Simulation summary

LAK on r2SCAN geometries run on InGaZnO4 (amorphous, quench rate = 270 K/ps), Ga atom (bonded to 4 O; 2.78 Å from the defect) at an O vacancy (charge 0; the missing O was bonded to 3 In and 1 Ga; nearest metals In at 1.5 Å, In at 2.1 Å, In at 2.4 Å, Ga at 2.8 Å and In at 3.7 Å) (remark: such values missed their lab check; a learned potential made the glass) finished: ⁷¹Ga C_Q = 25.6 MHz